DFT results

DFT (PBEsol) run on monoclinic RbSb₂ [No. 12] finished: calculated bandgap energy = 0.29 eV
HSE12s run on trigonal SeTe₇TiZr₃ [No. 156] finished: N(E) within ~0.4 eV of E_F = 0.232 states/eV per atom
hybrid DFT (HSE06) run on orthorhombic Mg₅S₃SeTe [No. 44] finished: atomic volume = 19.8 Å^3/atom
hybrid DFT (HSE06) run on Se₄SnV, S replacing Se (next to 2 Sn and 1 V) in a sheet, doped with 6.25% sulfur finished: total spin moment per cell = 5 μB, max. atomic spin moment m_s = 1.588 μB
DFT (r2SCAN) run on tetragonal Pd₆SrTi [No. 123] finished: N(E) within ~0.4 eV of E_F = 0.537 states/eV per atom
AM05 run on orthorhombic ordered InP₀.₅As₀.₅ (1 0 0) [No. 29], film thickness 10.9 Å finished: electron affinity = 4.14 eV
DD-r²SCANH run on KI2 [C2/m] finished: calculated bandgap energy = 3.90 eV
SevenNet-0 (machine-learned potential) run on rhombohedral BiI₆In₂Na [No. 146], neutral vacancy on the In sublattice (site 1 of 2), 30-atom supercell, referenced to the pure elements finished: formation energy E_f = 0.50 eV
HSE03 run on orthorhombic Cs₂LiMnO₄ [No. 36], N replacing O (site 2 of 3), 1-in-16 replacement finished: calculated largest gap near E_F = 1.945 eV, calculated HOMO-LUMO energy gap ΔE_HL = 1.945 eV, total spin moment per cell = 7 μB, max. atomic spin moment m_s = 1.629 μB
DFT-LDA run on orthorhombic GaH₂Rb [No. 62], Cs replacing Rb, 1-in-16 replacement finished: calculated largest gap near E_F = 1.148 eV, calculated HOMO-LUMO energy gap ΔE_HL = 1.148 eV
hybrid DFT (HSE06) run on Zr2TiIn [P4/mmm], neutral Ti vacancy, 32-atom cell, from the pure elements (remark: doubtful: it includes the strain energy of another functional's geometry) finished: formation energy E_f = 1.56 eV
hybrid DFT (HSE06) run on orthorhombic FrNa₂P [No. 59], neutral vacancy on the P sublattice, 32-atom supercell, referenced to the pure elements (remark: doubtful: it includes the strain energy of another functional's geometry) finished: formation energy E_f = 2.44 eV